Simulation summary

- Mg2Al2Se3Te2 (P-3m1): PBEsol+D3(BJ) (remark: doubtful: it includes the strain energy of another functional's geometry) formation energy per atom -0.81 eV/atom
- MnZn2O3 (P-3m1, no. 164): r²SCAN formation energy per atom -1.67 eV/atom
- PtMo2VSe8 (P2/m, no. 10): r2SCAN+rVV10 formation energy per atom -0.51 eV/atom
- MoTaC2 (P-6m2, no. 187): RPA@r2SCAN formation energy per atom -0.23 eV/atom
- V2WMo2 (R-3m): HSE06 formation energy per atom -0.13 eV/atom
- Be2CsI5 (C2, no. 5): GAM formation energy per atom -0.71 eV/atom
- SnLi2Br6 (P-31m, no. 162): rev-vdW-DF2 formation energy per atom -1.31 eV/atom
- CuTa5 (C2/m, no. 12): PBEsol formation energy per atom 0.17 eV/atom
- ZrCaN2 (I41/amd, no. 141): HSE06 formation energy per atom -1.51 eV/atom
- Ti2Co3Si (P-3m1, no. 164): LDA (remark: doubtful) formation energy per atom -0.63 eV/atom
- BiSnAg2 (P3m1, no. 156): PBEsol formation energy per atom 0.04 eV/atom
- SiI3At (Pmn21, no. 31): rev-vdW-DF2 formation energy per atom -0.59 eV/atom
- HgCdSe2 (P3m1, no. 156): PBEsol+D3(BJ) (remark: doubtful: it includes the strain energy of another functional's geometry) formation energy per atom -0.30 eV/atom
- Pb2Sr2KRb3 (Pm, no. 6): PET-OMAD-S (machine-learned potential) formation energy per atom -0.05 eV/atom
- Sr2AsI (R-3m, no. 166): SevenNet-l3i5 (machine-learned potential) formation energy per atom -1.49 eV/atom
- CoPt4CrP (P4/mmm, no. 123): PBEsol (remark: doubtful) formation energy per atom -0.25 eV/atom